Q: What does PBEsol + Boltzmann transport with a constant mean free path give for tetragonal Ag₂BaGe₂ (I4/mmm, no. 139) (r2SCAN structure) (remark: not checked against measurements)?
A: The transverse orbital magnetoresistance Δρ/ρ (averaged over three axes, with field times mean free path at 100 T nm) is 0.78 %, the transverse orbital magnetoresistance Δρ/ρ (averaged over three axes, with field times mean free path at 1000 T nm) is 26 %, the longitudinal orbital magnetoresistance Δρ/ρ (averaged over three axes, with field times mean free path at 100 T nm) is 0.33 % and the longitudinal orbital magnetoresistance Δρ/ρ (averaged over three axes, with field times mean free path at 1000 T nm) is 10 %.